Calculated properties

| Formula | Functional | Remark | ε_s |
|---|---|---|---|
| melt-quenched amorphous Se-Ge-Te-S (14 at.% Ge, 11 at.% Te and 6 at.% S, balance Se) | DFT (r2SCAN) | a learned potential made the glass | 10.8 |
| melt-quenched amorphous silicon aluminum lanthanum oxide (Al/(Si+Al+La) = 0.31, La/(Si+Al+La) = 0.19) | DFT (r2SCAN) | a learned potential made the glass | 8.77 |
| melt-quenched amorphous IGZO (Ga:Zn:In = 39:39:22) | DFT (r2SCAN) | a learned potential made the glass | 12.8 |
| melt-quenched amorphous HfAlSiON (19.1 at.% Hf, 17.2 at.% Al, 2.7 at.% Si, 43.9 at.% O and 17.1 at.% N) | DFT (r2SCAN) | a learned potential made the glass | 16.1 |
| amorphous Al41Hf22Sc21Si16 oxide | DFT (r2SCAN) | a learned potential made the glass | 11.6 |
| amorphous Zr53Ta40Lu7 oxide | DFT (r2SCAN) | a learned potential made the glass | 21.5 |
| melt-quenched amorphous aluminum hafnium silicon oxide (Hf/(Al+Hf+Si) = 0.33, Si/(Al+Hf+Si) = 0.29) | DFT (r2SCAN) | a learned potential made the glass | 9.83 |
| melt-quenched amorphous tantalum yttrium aluminum oxide (Y/(Ta+Y+Al) = 0.45, Al/(Ta+Y+Al) = 0.1) | DFT (r2SCAN) | a learned potential made the glass | 17.8 |
| amorphous Zr68Al17Hf15 oxide | DFT (r2SCAN) | a learned potential made the glass | 20.6 |
| amorphous Ta33W31Ba19Ti17 oxide | DFT (r2SCAN) | a learned potential made the glass | 14.3 |
| melt-quenched amorphous hafnium lanthanum silicon oxide (La/(Hf+La+Si) = 0.27, Si/(Hf+La+Si) = 0.17) | DFT (r2SCAN) | a learned potential made the glass | 17.3 |
| melt-quenched amorphous silicon aluminum titanium oxide (Al/(Si+Al+Ti) = 0.25, Ti/(Si+Al+Ti) = 0.22) | DFT (r2SCAN) | a learned potential made the glass | 6.97 |
| amorphous Hf58Y30Al12 oxide | DFT (r2SCAN) | a learned potential made the glass | 16.5 |
| melt-quenched amorphous Se-As-P (17 at.% As and 8 at.% P, balance Se) | DFT (r2SCAN) | a learned potential made the glass | 11.3 |
| melt-quenched amorphous hafnium barium oxide (Ba/(Hf+Ba) = 0.31) | DFT (r2SCAN) | a learned potential made the glass | 15.7 |
| melt-quenched amorphous hafnium zirconium aluminum niobium oxide (Zr/(Hf+Zr+Al+Nb) = 0.29, Al/(Hf+Zr+Al+Nb) = 0.2, Nb/(Hf+Zr+Al+Nb) = 0.16) | DFT (r2SCAN) | a learned potential made the glass | 18.1 |
| amorphous Si40Se60 | DFT (r2SCAN) | a learned potential made the glass | 6.63 |
| amorphous Ge24Se46S30 | DFT (r2SCAN) | a learned potential made the glass | 6.77 |
| melt-quenched amorphous SiBON (30.5 at.% Si, 8.6 at.% B, 34.7 at.% O and 26.2 at.% N) | DFT (r2SCAN) | a learned potential made the glass | 5.29 |
| amorphous Zn57Sn25Si18 oxide | DFT (r2SCAN) | a learned potential made the glass | 11.8 |
| melt-quenched amorphous indium tungsten gallium oxide (W/(In+W+Ga) = 0.16, Ga/(In+W+Ga) = 0.11) | DFT (r2SCAN) | a learned potential made the glass | 17.2 |
| melt-quenched amorphous Se-Ge-Sb (11 at.% Ge and 8 at.% Sb, balance Se) | DFT (r2SCAN) | a learned potential made the glass | 9.11 |
| amorphous Zr37La31Al25Nb7 oxide | DFT (r2SCAN) | a learned potential made the glass | 19.4 |
| melt-quenched amorphous Ti-Si-O (cation ratio Ti:Si = 91:9) | DFT (r2SCAN) | a learned potential made the glass | 29.8 |